First-principles data

| Formula | Space group | Method | Cell volume per atom [A^3/atom] |
|---|---|---|---|
| S1 Se1 Ta1 | P3m1 | DFT-LDA | 19.0 |
| PbLaO2Cl | C2/m | r2SCAN meta-GGA | 20.3 |
| Ga1 Ge1 Se1 | R-3m | r2SCAN+rVV10 | 24.0 |
| Re1 Ta1 | Pm-3m | r2SCAN meta-GGA | 16.2 |